First-principles data

crystal	symmetry	case	functional	result
ZrNi8InGa6	P4/mmm	(114) surface	DFT (r2SCAN)	r2SCAN E_ads(CH₄, molecular) -0.31 eV
NaLi₅Cu₃Sn₃	P3m1, #156	-	DFT (r2SCAN)	formation energy -0.28 eV/atom
rubidium tetraiodozincate	P2₁/m, #11	-	DFT (r2SCAN)	total magnetic moment per atom 0.00 μ_B/atom
PdSn2	I4/mcm	(211) surface	DFT (r2SCAN)	E_surf 0.54 J m⁻²
WNi3P12	R-3	-	DFT (r2SCAN)	rigidity modulus 84 GPa; E-modulus 207 GPa
Au4Ga2Ge7	Amm2	-	DFT (r2SCAN)	mass density 8.59 g/cm³; energy relative to competing phases 91 meV per atom; E_coh 3.56 eV/atom; DOS at the Fermi level 0.28 per eV per atom
beta-tungsten diphosphide	-	-	DFT (r2SCAN)	formation energy -0.40 eV/atom
TlAgF₂	Pnma, #62	-	DFT (r2SCAN)	formation energy -1.52 eV/atom
La5RhS4	I4/m	-	DFT (r2SCAN)	total magnetic moment per atom 0.00 μ_B/atom
NiPb₃	Pnma, #62	-	DFT (r2SCAN)	formation energy 0.05 eV/atom
(100)-oriented Sc₂GeO₅ surface	Pnma, #62	-	DFT (r2SCAN)	E_surf 1.10 J m⁻²
GdAcUO₆	P2₁/m, #11	-	DFT (r2SCAN)	computed E_gap 1.86 eV
GdMg₃Mo₆O₁₅N	P3m1, #156	-	r2SCAN+U	rigidity modulus 64 GPa; E-modulus 168 GPa
(001)-oriented ZnRhF₇ surface	Imma, #74	-	DFT (r2SCAN)	ionization potential (semilocal DFT) 8.92 eV; CBM depth below vacuum (semi-local functional) 8.46 eV
Cs₂NaYH₃F₃	P4/mmm, #123	-	DFT (r2SCAN)	rigidity modulus 17 GPa; E-modulus 41 GPa
Mg₈Hg₇TcSe₈S₈	R3m, #160	-	r2SCAN+rVV10	largest atomic magnetic moment 3.12 μB; magnetic polarization J 0.00 T; min(E_non-FM) − E_FM -41 meV per magnetic atom
(001)-oriented K₂UW₂O₁₀ surface	Pnma, #62	-	DFT (r2SCAN)	E_surf 0.39 J m⁻²
CaSn2Te3	I4/mmm	-	DFT (r2SCAN)	total magnetic moment per atom 0.00 μ_B/atom
K₄SnS₄	P-42₁c, #114	-	r2SCAN+rVV10	formation energy -1.23 eV/atom
RbHfAsSe	P2₁/m, #11	-	r2SCANh	computed E_gap 1.04 eV
CdInF₃	P4/nmm, #129	-	r2SCAN+rVV10	computed E_gap 0.76 eV
(314)-oriented V₃Re₄Al surface	I4/mmm, #139	-	DFT (r2SCAN)	work function φ 4.43 eV
Ga₁₉SbAs₂₀	I-4, #82	-	r2SCANh	mass density 5.29 g/cm³
HfGe2	Immm	-	DFT (r2SCAN)	formation energy -0.39 eV/atom
ZrAs2	Pnma	(210) surface	DFT (r2SCAN)	E_surf 0.98 J m⁻²
Zn₂ScTe₄	R-3m, #166	-	r2SCAN+rVV10	cell volume per atom 29.5 Å³ per atom
Cu₃O₂(O₂)	P-1, #2	-	r2SCAN+U+rVV10	mass density 6.09 g/cm³; energy relative to competing phases 102 meV per atom
(01-12)-oriented bismuth magnesium titanate surface	R3, #146	-	DFT (r2SCAN)	E_surf 0.72 J m⁻²
NaSr2InAs2Te	C2/m	-	r2SCAN+rVV10	cell volume per atom 29.6 Å³ per atom
Na₆Ag₄Mg₅Si₅O₂₀	Pc, #7	-	r2SCAN+rVV10	mass density 3.80 g/cm³; energy relative to competing phases 28 meV per atom; E_coh 5.15 eV/atom
KCuSnSe₃	C2/c, #15	-	r2SCAN+rVV10	cell volume per atom 27.4 Å³ per atom
Bi₁₂In₁₉IrO₄₈	P1, #1	-	r2SCANh	total magnetic moment per atom 0.00 μ_B/atom